Calculated properties

R3m InGaZnO₄ with Nb substituted for 4% of the Ga atoms (4.9×10²⁰ cm⁻³), crystal with separate Ga and Zn layers, neutral dopants in a periodic supercell, undoped r2SCAN lattice parameters, C_s site symmetry, without SOC / TASK on r2SCAN geometries (remark: not checked against measurements) / mean energy of the third-lowest Nb d level in the conduction band (above the valence band edge): 4.74 eV / bottom of the third-lowest Nb d level in the conduction band (above the valence band edge): 4.61 eV / top of the third-lowest Nb d level in the conduction band (above the valence band edge): 4.93 eV / filling of the third-lowest Nb d level in the conduction band: 0.0 % / share on Nb of the third-lowest Nb d level in the conduction band: 54 %